DFT results

| Compound | Case | Functional | Remark | IP [eV] |
|---|---|---|---|---|
| Hf3TiSSe7 | sheet | DFT-LDA | - | 5.6 |
| InSbTe3 | ultrathin sheet, +0.8% biaxial strain in its plane | PBE+D3(BJ) | doubtful | 5.2 |
| In4TeSeS2 | ultrathin sheet, -1% uniaxial strain in its plane, at right angles to a shortest lattice vector | DFT (PBE) | doubtful | 5.9 |
| Sb2Te2S | ultrathin sheet | HSEsol | - | 5.4 |
| Hf2Se3S | ultrathin sheet | r2SCAN meta-GGA | - | 5.9 |
| tin monoxide | ultrathin sheet | RPBE | - | 5.2 |
| AlBN2 | ultrathin sheet | HSE06@PBE | - | 6.3 |
| W2Mo2S7Se | sheet, +1% biaxial strain in its plane | DFT (PBEsol) | doubtful | 5.6 |